| Compound | Space group | System | Method | Remark | Result |
|---|---|---|---|---|---|
| 4H-silicon carbide | P6_3mc, #186 | carbon–carbon defect pair (C_Si–C_Si), 4H polytype, charge +1, C1 symmetry, local vibrational mode: the highest of 5 | r²SCAN | may lie within the host's longitudinal optical band | share of the mode's kinetic energy (on the defect's C with the shorter distance to its nearest C) 0.54; share of the mode's kinetic energy (on a C 1.53 Å from the defect's C, the higher in share of 2 such) 0.15; share of the mode's kinetic energy (on a C 1.53 Å from the defect's C, the lower in share of 2 such) 0.11; share of the mode's kinetic energy (on a C 1.54 Å from the defect's C) 0.06; angle of the motion from the c axis (for the defect's C with the shorter distance to its nearest C) 81 degrees |
| molybdenite (molybdenum disulphide) | P6_3/mmc, #194 | fluorine–hydrogen defect pair (F_S–H_i), 2H polytype, at the measured lattice, charge -1, Cs symmetry, local vibrational mode: the 2nd highest of 4 | r²SCAN | - | share of the mode's kinetic energy (on the defect's H) 0.98; angle of the motion from the c axis (for the defect's H) 87 degrees |
| HZO (HfZrO4) | Pc, #7 | nitrogen–yttrium defect pair (N_O–Y_Hf), polar orthorhombic phase, Hf and Zr in alternate (001) planes, charge +2, at a 3-fold site of O, C1 symmetry, local vibrational mode: the only one | r²SCAN | - | share of the mode's kinetic energy (on the defect's N) 0.65; share of the mode's kinetic energy (on an O 1.46 Å from the defect's N) 0.20; share of the mode's kinetic energy (on an O 1.47 Å from the defect's N) 0.13 |
| gallium arsenide (GaAs) | - | boron–hydrogen defect pair (B_Ga–H_i), charge -1, C3v symmetry, local vibrational mode: the 2nd highest of 4, a bend or wag of H across its bond to B, 2-fold degenerate | r²SCAN | - | share of the mode's kinetic energy (on the defect's H) 0.98 |